Simulation summary

## H in Rh with 10 ppm of Ir impurities (+1 GPa, 135 °C)
PBE with harmonic transition-state theory and trapping results
remark: positive pressure is hydrostatic tension
log₁₀[D$_{app}$/(m² s⁻¹)]: -12.20